crystal  symmetry  method  stabilisation energy of the polar phase relative to the non-polar reference [meV per atom]  ferroelectric switching barrier [meV per atom]
K₂TiSe₃  Cmc2₁, orthorhombic  r2SCAN, an upper bound  0.0  0.0